Computed values

When La on In's site in InAl3P4 (P-43m) (an ordered alloy, with the pure elements as reservoirs) is calculated with rev-vdW-DF2 with HSE06 band edges (remark: not checked against measurements), the defect formation energy with E<sub>F</sub> halfway between the VBM and CBM is -0.12 eV and the favoured charge state with the Fermi energy at the middle of the band gap is 0.00 e.
When a Pd<sub>Al</sub> center in rhombohedral perovskite LaAlO<sub>3</sub> (using elemental reference phases for the atomic chemical potentials) is calculated with HSE06 hybrid DFT (remark: a hybrid suits this metal reservoir poorly; not checked against measurements), the defect formation energy with E<sub>F</sub> halfway between the VBM and CBM is 8.45 eV, the favoured charge state with the Fermi energy at the middle of the band gap is 0.00 e, the defect formation energy at the valence band maximum (q = +1) is 5.82 eV, the defect formation energy at the valence band maximum (q = 0) is 8.45 eV, the defect formation energy at the valence band maximum (q = -1) is 11.40 eV and the defect formation energy at the valence band maximum (q = -3) is 19.88 eV.
We ran rev-vdW-DF2 with HSE06 band edges on a Ru<sub>Pb</sub> center in rock-salt PbSe (Fm-3m) (using elemental reference phases for the atomic chemical potentials) (remark: not checked against measurements) and found that its defect formation energy with E<sub>F</sub> halfway between the VBM and CBM is 2.75 eV and its favoured charge state with the Fermi energy at the middle of the band gap is 1 e.
When an Al<sub>Cd</sub> center in ordered Mg<sub>0.75</sub>Cd<sub>0.25</sub>Te (P-43m) (ordered compound, μ<sub>i</sub> set to the pure elements) is calculated with HSE06 hybrid DFT (remark: not checked against measurements), the defect formation energy with E<sub>F</sub> halfway between the VBM and CBM is 0.14 eV, the favoured charge state with the Fermi energy at the middle of the band gap is 1 e, the defect formation energy at the valence band maximum (q = +1) is -1.23 eV and the defect formation energy at the valence band maximum (q = -1) is 3.94 eV.
When Ru on Bi's site in Aurivillius-phase SrBi2Ta2O9 (Cmc21) (with the pure elements as reservoirs) is calculated with HSE06 hybrid DFT (remark: a hybrid suits this metal reservoir poorly; not checked against measurements), the defect formation energy with E<sub>F</sub> halfway between the VBM and CBM is 1.86 eV, the favoured charge state with the Fermi energy at the middle of the band gap is 1 e, the defect formation energy at the valence band maximum (q = +4) is -3.92 eV, the defect formation energy at the valence band maximum (q = +3) is -3.13 eV, the defect formation energy at the valence band maximum (q = +2) is -1.74 eV and the defect formation energy at the valence band maximum (q = +1) is -0.02 eV.
When an O<sub>Sb</sub> center in ordered Ga<sub>0.5</sub>Al<sub>0.5</sub>Sb (P-4m2) (ordered compound, μ<sub>i</sub> set to the pure elements) is calculated with r2SCAN+rVV10 with HSE06 band edges (remark: not checked against measurements), the defect formation energy with E<sub>F</sub> halfway between the VBM and CBM is -1.77 eV and the favoured charge state with the Fermi energy at the middle of the band gap is 1 e.
We ran HSE06 hybrid DFT on interstitial W in MgZnSe2 (P-4m2) (an ordered alloy, with the pure elements as reservoirs) (remark: a lower state may be missing; a hybrid suits this metal reservoir poorly; not checked against measurements) and found that its defect formation energy with E<sub>F</sub> halfway between the VBM and CBM is 4.95 eV, its favoured charge state with the Fermi energy at the middle of the band gap is 2 e, its defect formation energy at the valence band maximum (q = +3) is 0.99 eV, its defect formation energy at the valence band maximum (q = +2) is 2.01 eV, its defect formation energy at the valence band maximum (q = +1) is 3.85 eV and its defect formation energy at the valence band maximum (q = 0) is 6.52 eV.
We ran rev-vdW-DF2 with HSE06 band edges on interstitial N in cubic La2O3 (Ia-3) (with the pure elements as reservoirs) (remark: a lower state may be missing; not checked against measurements) and found that its defect formation energy with E<sub>F</sub> halfway between the VBM and CBM is 3.02 eV and its favoured charge state with the Fermi energy at the middle of the band gap is -1 e.
When a Bi<sub>B</sub> center in cubic BAs (using elemental reference phases for the atomic chemical potentials) is calculated with HSE06 hybrid DFT (remark: not checked against measurements), the defect formation energy with E<sub>F</sub> halfway between the VBM and CBM is 6.26 eV, the favoured charge state with the Fermi energy at the middle of the band gap is 1 e, the defect formation energy at the valence band maximum (q = +2) is 4.67 eV, the defect formation energy at the valence band maximum (q = +1) is 5.35 eV and the defect formation energy at the valence band maximum (q = 0) is 6.48 eV.
We ran rev-vdW-DF2 with HSE06 band edges on interstitial K in zinc-blende AlP (F-43m) (with the pure elements as reservoirs) (remark: a lower state may be missing; not checked against measurements) and found that its defect formation energy with E<sub>F</sub> halfway between the VBM and CBM is 3.16 eV and its favoured charge state with the Fermi energy at the middle of the band gap is 1 e.
When a Sn<sub>Sb</sub> center in orthorhombic Sb<sub>2</sub>Se<sub>3</sub> (Wyckoff 4c, CN = 5 (Se), d<sub>avg</sub> = 2.84 Å, μ<sub>i</sub> = μ<sub>i</sub>(elemental phase)) is calculated with r2SCAN+rVV10 with HSE06 band edges (remark: not checked against measurements), the defect formation energy with E<sub>F</sub> halfway between the VBM and CBM is -0.15 eV and the favoured charge state with the Fermi energy at the middle of the band gap is -1 e.
When a N<sub>i</sub> center in ordered Mg<sub>0.125</sub>Zn<sub>0.875</sub>Se (F-43m) (ordered compound, μ<sub>i</sub> set to the pure elements) is calculated with HSE06 hybrid DFT (remark: a lower state may be missing; not checked against measurements), the defect formation energy with E<sub>F</sub> halfway between the VBM and CBM is 3.68 eV, the favoured charge state with the Fermi energy at the middle of the band gap is 0.00 e, the defect formation energy at the valence band maximum (q = +1) is 3.06 eV, the defect formation energy at the valence band maximum (q = 0) is 3.68 eV and the defect formation energy at the valence band maximum (q = -1) is 5.37 eV.
When a Nb<sub>Mg</sub> center in ordered Mg<sub>0.25</sub>Zn<sub>0.75</sub>Se (P-43m) (ordered compound, μ<sub>i</sub> set to the pure elements) is calculated with rev-vdW-DF2 with HSE06 band edges (remark: not checked against measurements), the defect formation energy with E<sub>F</sub> halfway between the VBM and CBM is 2.92 eV and the favoured charge state with the Fermi energy at the middle of the band gap is 1 e.
We ran HSE06 hybrid DFT on interstitial Ag in BiSbTe3 (P2/m) (an ordered alloy, with the pure elements as reservoirs) (remark: an unsure finite-size correction; a lower state may be missing; not checked against measurements) and found that its defect formation energy with E<sub>F</sub> halfway between the VBM and CBM is 0.32 eV, its favoured charge state with the Fermi energy at the middle of the band gap is 1 e and its defect formation energy at the valence band maximum (q = +1) is 0.00 eV.
When a Sc<sub>Hf</sub> center in ordered Hf<sub>0.5</sub>Zr<sub>0.5</sub>O<sub>2</sub> (P-1) (ordered compound, μ<sub>i</sub> set to the pure elements) is calculated with HSE06 hybrid DFT (remark: a hybrid suits this metal reservoir poorly; not checked against measurements), the defect formation energy with E<sub>F</sub> halfway between the VBM and CBM is 0.93 eV, the favoured charge state with the Fermi energy at the middle of the band gap is -1 e, the defect formation energy at the valence band maximum (q = +1) is 1.72 eV and the defect formation energy at the valence band maximum (q = -1) is 3.65 eV.
We ran rev-vdW-DF2 with HSE06 band edges on a Pt<sub>Ga</sub> center in ordered Ga<sub>0.125</sub>Al<sub>0.875</sub>N (Cm) (ordered compound, μ<sub>i</sub> set to the pure elements) (remark: not checked against measurements) and found that its defect formation energy with E<sub>F</sub> halfway between the VBM and CBM is 5.82 eV and its favoured charge state with the Fermi energy at the middle of the band gap is 0.00 e.
When an In<sub>Bi</sub> center in rhombohedral Bi<sub>2</sub>Te<sub>3</sub> (using elemental reference phases for the atomic chemical potentials) is calculated with r2SCAN+rVV10 with HSE06 band edges (remark: not checked against measurements), the defect formation energy with E<sub>F</sub> halfway between the VBM and CBM is -0.18 eV and the favoured charge state with the Fermi energy at the middle of the band gap is 0.00 e.
When a Ge<sub>P</sub> center in ordered Ga<sub>0.75</sub>Al<sub>0.25</sub>P (P-43m) (ordered compound, μ<sub>i</sub> set to the pure elements) is calculated with r2SCAN with HSE06 band edges (remark: not checked against measurements), the defect formation energy with E<sub>F</sub> halfway between the VBM and CBM is 1.62 eV and the favoured charge state with the Fermi energy at the middle of the band gap is -1 e.
When a Na<sub>Ge</sub> center in ordered GeSe<sub>0.75</sub>S<sub>0.25</sub> (P-1) (ordered alloy, 2i site coordinated by 1 S and 2 Se, average bond length 2.53 Å, elemental reservoirs) is calculated with r2SCAN+rVV10 with HSE06 band edges (remark: not checked against measurements), the defect formation energy with E<sub>F</sub> halfway between the VBM and CBM is -1.84 eV and the favoured charge state with the Fermi energy at the middle of the band gap is -1 e.
When a Ca<sub>Ga</sub> center in ordered Ga<sub>0.25</sub>Al<sub>0.75</sub>P (P-43m) (ordered compound, μ<sub>i</sub> set to the pure elements) is calculated with r2SCAN with HSE06 band edges (remark: not converged with the cell's size; not checked against measurements), the defect formation energy with E<sub>F</sub> halfway between the VBM and CBM is 0.55 eV and the favoured charge state with the Fermi energy at the middle of the band gap is -1 e.
When a Ge<sub>Cd</sub> center in CdTe (using elemental reference phases for the atomic chemical potentials) is calculated with HSE06 hybrid DFT (remark: not checked against measurements), the defect formation energy with E<sub>F</sub> halfway between the VBM and CBM is 1.90 eV, the favoured charge state with the Fermi energy at the middle of the band gap is 0.00 e, the defect formation energy at the valence band maximum (q = +2) is 0.66 eV, the defect formation energy at the valence band maximum (q = +1) is 1.15 eV and the defect formation energy at the valence band maximum (q = 0) is 1.90 eV.
We ran HSE06 hybrid DFT on a Pd<sub>i</sub> center in ordered AlSb<sub>0.75</sub>As<sub>0.25</sub> (P-43m) (ordered compound, μ<sub>i</sub> set to the pure elements) (remark: a lower state may be missing; a hybrid suits this metal reservoir poorly; not checked against measurements) and found that its defect formation energy with E<sub>F</sub> halfway between the VBM and CBM is -0.04 eV, its favoured charge state with the Fermi energy at the middle of the band gap is 0.00 e, its defect formation energy at the valence band maximum (q = +1) is -0.15 eV and its defect formation energy at the valence band maximum (q = 0) is -0.04 eV.
We ran r2SCAN+rVV10 with HSE06 band edges on a Li<sub>i</sub> center in Bi<sub>3</sub>SbTe<sub>6</sub> (R-3m) (ordered compound, μ<sub>i</sub> set to the pure elements) (remark: a lower state may be missing; not checked against measurements) and found that its defect formation energy with E<sub>F</sub> halfway between the VBM and CBM is -1.35 eV and its favoured charge state with the Fermi energy at the middle of the band gap is 1 e.
We ran rev-vdW-DF2 with HSE06 band edges on a Fe<sub>i</sub> center in ceria (CeO<sub>2</sub>) (Fm-3m) (using elemental reference phases for the atomic chemical potentials) (remark: a lower state may be missing; not checked against measurements) and found that its defect formation energy with E<sub>F</sub> halfway between the VBM and CBM is 1.18 eV and its favoured charge state with the Fermi energy at the middle of the band gap is 1 e.
When a vanadium dopant on a Ga site in GaSb (using elemental reference phases for the atomic chemical potentials) is calculated with HSE06 hybrid DFT (remark: an unsure finite-size correction; a hybrid suits this metal reservoir poorly; not checked against measurements), the defect formation energy with E<sub>F</sub> halfway between the VBM and CBM is 0.72 eV, the favoured charge state with the Fermi energy at the middle of the band gap is 0.00 e, the defect formation energy at the valence band maximum (q = 0) is 0.72 eV and the defect formation energy at the valence band maximum (q = -1) is 1.33 eV.
We ran r2SCAN with HSE06 band edges on Mo on Al's site in InAlP2 (P-4m2) (with the pure elements as reservoirs) (remark: not checked against measurements) and found that its defect formation energy with E<sub>F</sub> halfway between the VBM and CBM is 2.77 eV and its favoured charge state with the Fermi energy at the middle of the band gap is 1 e.
When a Ba<sub>Pb</sub> center in galena (PbS) (using elemental reference phases for the atomic chemical potentials) is calculated with rev-vdW-DF2 with HSE06 band edges (remark: not checked against measurements), the defect formation energy with E<sub>F</sub> halfway between the VBM and CBM is -3.19 eV and the favoured charge state with the Fermi energy at the middle of the band gap is 0.00 e.
When a Bi<sub>As</sub> center in ordered In<sub>0.25</sub>Al<sub>0.75</sub>As (P-43m) (ordered compound, μ<sub>i</sub> set to the pure elements) is calculated with r2SCAN with HSE06 band edges (remark: not checked against measurements), the defect formation energy with E<sub>F</sub> halfway between the VBM and CBM is 1.50 eV and the favoured charge state with the Fermi energy at the middle of the band gap is 0.00 e.
We ran rev-vdW-DF2 with HSE06 band edges on a Ba<sub>Ti</sub> center in tetragonal PbTiO<sub>3</sub> (P4mm) (using elemental reference phases for the atomic chemical potentials) (remark: not converged with the cell's size; not checked against measurements) and found that its defect formation energy with E<sub>F</sub> halfway between the VBM and CBM is 4.33 eV and its favoured charge state with the Fermi energy at the middle of the band gap is -2 e.
When an Ir<sub>Sr</sub> center in tausonite (SrTiO<sub>3</sub>) (using elemental reference phases for the atomic chemical potentials) is calculated with r2SCAN with HSE06 band edges (remark: not checked against measurements), the defect formation energy with E<sub>F</sub> halfway between the VBM and CBM is 8.04 eV and the favoured charge state with the Fermi energy at the middle of the band gap is 1 e.
When an Ir<sub>Mo</sub> center in rhombohedral MoS<sub>2</sub> (using elemental reference phases for the atomic chemical potentials) is calculated with r2SCAN+rVV10 with HSE06 band edges (remark: not checked against measurements), the defect formation energy with E<sub>F</sub> halfway between the VBM and CBM is 4.37 eV and the favoured charge state with the Fermi energy at the middle of the band gap is 0.00 e.
We ran rev-vdW-DF2 with HSE06 band edges on Si on Sb's site in Al8SbAs7 (F-43m) (an ordered alloy, with the pure elements as reservoirs) (remark: not checked against measurements) and found that its defect formation energy with E<sub>F</sub> halfway between the VBM and CBM is 0.72 eV and its favoured charge state with the Fermi energy at the middle of the band gap is -1 e.